Simulation summary

We ran HSE06 on Rh on Ga's site in wurtzite GaN (P63mc) (charge 0, spin 1, about C3v symmetry, nucleus: N with 4 Ga at 1.94 to 1.95 Å, 4.93 Å from the atom with the most spin, mean of 6 alike) and found that its site-projected net spin of p character (PAW sphere) is 0.007 electrons. We ran HSE06 on the (Hf_Si + S_O) complex in low quartz (SiO2) (charge -1, spin 1/2, about C1 symmetry, nucleus: O with 2 Si at 1.59 to 1.64 Å, 3.82 Å from the atom with the most spin) (remark: this charge is never the stable one) and found that its site-projected net spin of p character (PAW sphere) is 0.017 electrons. When the (Hf_Al + V_Al) complex in sapphire (Al2O3) (charge +1, spin 3/2, about C1 symmetry, nucleus: O with 3 Al at 1.84 to 2.00 Å, 3.06 Å from the atom with the most spin) is calculated with HSE06 (remark: the ground state is unsure), the site-projected net spin of p character (PAW sphere) is 0.608 electrons. We ran HSE06 on the (Al_Ti + F_O) complex in rutile TiO2 (P42/mnm) (charge +1, spin 1/2, about C1 symmetry, nucleus: O with 1 Al at 1.94 Å and 2 Ti at 2.16 to 2.17 Å, with the most spin) and found that its site-projected net spin of p character (PAW sphere) is 0.706 electrons. We ran HSE06 on the (Nb_Zr + F_i) complex in monoclinic ZrO2 (charge +1, spin 1/2, about C1 symmetry, nucleus: O with 3 Zr at 2.07 to 2.17 Å and 1 O at 2.25 Å, 2.25 Å from the atom with the most spin) (remark: a lower, rearranged state exists) and found that its site-projected net spin of p character (PAW sphere) is 0.155 electrons. We ran HSE06 on Pd on Hf's site in monoclinic HfO2 (P21/c) (charge -3, spin 1/2, about C1 symmetry, nucleus: O with 3 Hf at 2.05 to 2.17 Å and 1 Pd at 2.12 Å, 2.12 Å from the atom with the most spin) and found that its site-projected net spin of p character (PAW sphere) is 0.024 electrons. We ran HSE06 on N on O's site next to N on O's site in cubic Y2O3 (Ia-3) (charge +1, spin 1/2, about C2 symmetry, nucleus: N with 1 N at 1.38 Å and 3 Y at 2.27 to 2.48 Å, part of the defect and with the most spin, mean of 2 alike) and found that its site-projected net spin of p character (PAW sphere) is 0.277 electrons. We ran HSE06 on the (Sr_Hf + Ta_Hf) complex in ZrHfO4 (Pc) (polar orthorhombic phase, Hf and Zr in alternate (001) planes, charge -2, spin 1/2, about C1 symmetry, nucleus: O with 1 Ta at 2.04 Å, 1 Zr at 2.13 Å and 1 Hf at 2.14 Å, 2.04 Å from the atom with the most spin) and found that its site-projected net spin of p character (PAW sphere) is 0.004 electrons.